Computed values

[HSE06 on r²SCAN geometries] amorphous InGaZnO_x (In/Ga/Zn molar ratio 10/1/1), In atom (bonded to 5 O; 3.66 Å from the defect) at an O vacancy (charge 0; the missing O was bonded to 3 In; nearest metals In at 2.1 Å, In at 2.2 Å, In at 2.8 Å, In at 3.6 Å and In at 3.6 Å) (remark: such values missed their lab check, which had only other elements; a learned potential made the glass; it may ionize in a larger cell; includes a lasting rearrangement of the glass): C_Q(¹¹⁵In) = -142 MHz
[HSE06 on r²SCAN geometries] amorphous InGaZnO_x (In/Ga/Zn molar ratio 1/4/1), In atom (bonded to 5 O; 3.87 Å from the defect) at interstitial H (charge +1; as a hydroxyl; nearest metals Ga at 2.4 Å, Zn at 2.5 Å, Ga at 3.1 Å, Ga at 3.2 Å and Ga at 3.3 Å) (remark: such values missed their lab check, which had only other elements; a learned potential made the glass; includes a lasting rearrangement of the glass): C_Q(¹¹⁵In) = 266 MHz
[r2SCAN] indium gallium oxide (amorphous, 1 In per 1 Ga), In atom (bonded to 6 O; 2.36 Å from the defect) at an O vacancy (charge +2; the missing O was bonded to 3 In and 1 Ga; nearest metals In at 2.4 Å, In at 2.4 Å, Ga at 2.5 Å, In at 2.6 Å and Ga at 3.1 Å) (remark: such values missed their lab check, which had only other elements; a learned potential made the glass; includes a lasting rearrangement of the glass; the sign means little, as η is near 1): C_Q(¹¹⁵In) = 329 MHz, electric-field-gradient (EFG) asymmetry η = 0.99
[LAK on r²SCAN geometries] indium zinc oxide (amorphous, 5 In per 1 Zn), In atom (bonded to 5 O at 2.07 to 2.15 Å) (the lower in coupling of 2 such), defect-free quenched configuration #4 (remark: such values missed their lab check, which had only other elements; a learned potential made the glass): C_Q(¹¹⁵In) = -101 MHz
[HSE06 on r²SCAN geometries] indium zinc oxide (amorphous, 2 In per 1 Zn), In atom (bonded to 6 O; 3.80 Å from the defect) at interstitial H (charge -1; as H on metal; nearest metals In at 1.8 Å, In at 1.9 Å, Zn at 2.6 Å, In at 3.2 Å and Zn at 3.5 Å) (remark: such values missed their lab check, which had only other elements; a learned potential made the glass; usually not the lowest form at this charge): C_Q(¹¹⁵In) = 175 MHz
[LAK on r²SCAN geometries] amorphous InGaZnO_x (In/Ga/Zn molar ratio 4/1/1), In atom (bonded to 5 O and 1 H; to 5 O without the defect; 1.95 Å from the defect) at an O vacancy with one H 2.6 Å away (charge -1; as H on metal; the missing O was bonded to 3 In and 1 Zn; the metals nearest to the vacant site are Ga at 1.7 Å, In at 1.7 Å, In at 2.5 Å, In at 2.9 Å and Zn at 3.2 Å) (remark: such values missed their lab check, which had only other elements; a learned potential made the glass; metals trap two of the electrons, and in HSE06 such forms are almost never as stable as charge +1): C_Q(¹¹⁵In) = 191 MHz
[LAK on r²SCAN geometries] indium gallium oxide (amorphous, 2 In per 1 Ga), In atom (bonded to 6 O; 2.59 Å from the defect) at an O vacancy holding two H (charge +2; as one H on metal and a hydroxyl; the missing O was bonded to 4 In; nearest metals In at 2.1 Å, In at 2.2 Å, In at 2.5 Å, In at 2.6 Å and Ga at 3.6 Å) (remark: such values missed their lab check, which had only other elements; a learned potential made the glass): C_Q(¹¹⁵In) = -242 MHz
[HSE06 on r²SCAN geometries] amorphous-phase In2O3, In atom (bonded to 6 O; 3.95 Å from the defect) at an O vacancy holding one H (charge +1; as H on metal; the missing O was bonded to 4 In; nearest metals In at 2.0 Å, In at 2.3 Å, In at 2.4 Å, In at 2.8 Å and In at 4.0 Å) (remark: such values missed their lab check, which had only other elements; a learned potential made the glass): C_Q(¹¹⁵In) = -162 MHz
[LAK on r²SCAN geometries] amorphous InGaZnO_x (In/Ga/Zn molar ratio 2/1/2), In atom (bonded to 4 O and 1 H; to 5 O without the defect; 2.17 Å from the defect) at an O vacancy holding two H (charge +2; as one H on metal and a hydroxyl; the missing O was bonded to 1 In, 1 Ga and 1 Zn; nearest metals Ga at 1.7 Å, In at 2.3 Å, Zn at 2.4 Å, In at 3.3 Å and Zn at 3.4 Å) (remark: such values missed their lab check, which had only other elements; a learned potential made the glass): C_Q(¹¹⁵In) = -262 MHz
[r2SCAN] amorphous InGaZnO_x (In/Ga/Zn molar ratio 3/2/1), In atom (bonded to 6 O; 2.85 Å from the defect) at interstitial H (charge +1; as a hydroxyl; nearest metals Ga at 2.4 Å, In at 2.5 Å, In at 2.8 Å, In at 2.9 Å and In at 3.0 Å) (remark: such values missed their lab check, which had only other elements; a learned potential made the glass): C_Q(¹¹⁵In) = 195 MHz, electric-field-gradient (EFG) asymmetry η = 0.52
[r²SCAN with semicore states] amorphous In-Ga-Zn oxide (In:Ga:Zn = 2:3:1), In atom (bonded to 6 O at 2.04 to 2.44 Å), defect-free, quenched sample 8 (remark: such values missed their lab check, which had only other elements; a learned potential made the glass): C_Q(¹¹⁵In) = -146 MHz
[HSE06 on r²SCAN geometries] amorphous In-Ga-Zn oxide (In:Ga:Zn = 2:1:3), In atom (bonded to 5 O; 3.95 Å from the defect) at an O vacancy (charge +2; the missing O was bonded to 3 In and 1 Zn; nearest metals In at 2.3 Å, In at 2.3 Å, In at 2.4 Å, Zn at 2.8 Å and Zn at 3.3 Å) (remark: such values missed their lab check, which had only other elements; a learned potential made the glass): C_Q(¹¹⁵In) = 173 MHz